First-principles data

PBE+D3(BJ) gives CrMoS4 (space group P-6m2) (+2.4% (0001) biaxial strain, out-of-plane dimension fixed) (remark: without LO-TO splitting) a maximum zone-center phonon frequency (no LO-TO splitting) of 484 cm-1.